First-principles data

Task: estimate the r²SCAN result for CaNi₂Si₂ [I4/mmm] (remark: not checked against measurements).
Answer: S_F, summed over both spins 32.3 Å⁻², average Fermi velocity 5.85 ×10⁵ m/s and density of states at the Fermi level 0.542 states/(eV atom)

Q: What does HSE06 on r2SCAN geometries give for an In atom (bonded to 6 O; 2.70 Å from the defect) at interstitial H (charge -1; as a hydroxyl; nearest metals Ga at 2.4 Å, Zn at 2.7 Å, In at 2.7 Å, Ga at 2.9 Å and Ga at 3.0 Å) in am-InGaZnO₄ (remark: such values missed their lab check, which had only other elements; a learned potential made the glass; metals trap two of the electrons, and in HSE06 such forms are almost never as stable as charge +1; includes a lasting rearrangement of the glass; the sign means little, as η is near 1)?
A: The ¹¹⁵In quadrupolar coupling constant C_Q is -135 MHz.